Computed values

amorphous SiO2 with 1.4 free OH per nm², etch step (*O)2Si(OH)2 + H2O(g) + H2O(g) → (*O)Si(OH)3 + *OH + H2O(g) (H2O breaking the Si-O back bond, with a second H2O as the proton's relay; once the site has reacted with 1 H2O), at the Si that starts bonded to O at 1.61, O at 1.63, O at 1.63 and O at 1.64 Å, whose 1.61 Å bond breaks, 1.45 nm² cell / transition-state theory on r2SCAN+rVV10 (remark: this method missed its lab check on barriers; a higher saddle may lie on the way; one patch of a glass that a learned potential made; one site of one small amorphous model; the barrier may be largely the molecule's release from another site; the saddle may be that of another motion; the surface is metastable, as it has a lower form) / log₁₀[k(25 °C)/s⁻¹] for reaction from the adsorbed complex -28.6 / log₁₀[k(250 °C)/s⁻¹] for reaction from the adsorbed complex -10.6 / log₁₀[k(600 °C)/s⁻¹] for reaction from the adsorbed complex -1.0
HfSiO4 in I41/amd, Pd on Si's site / DD-RSH-CAM / nearest-neighbor Pd-O distance (charge state +2) 1.77 Å / off-center displacement of Pd (charge state +2) 0.00 Å / nearest-neighbor Pd-O distance (charge state +1) 1.81 Å / off-center displacement of Pd (charge state +1) 0.03 Å / nearest-neighbor Pd-O distance (charge state 0) 1.82 Å / off-center displacement of Pd (charge state 0) 0.12 Å